{"formula": "rutile TiO2 with 2 Sc for Ti and 1 O vacancy in 8 formula units", "case": "lowest arrangement found, (101) film clamped to the lattice of SnO2, space group P1", "xc": "r2SCAN+rVV10", "remark": "not checked against measurements; the film keeps a shear from its dopants' order", "in-plane strain imposed via the basal lattice parameter (positive = tensile) [%]": 2.37, "in-plane film strain due to the mismatch in c (positive if tensile) [%]": 4.79}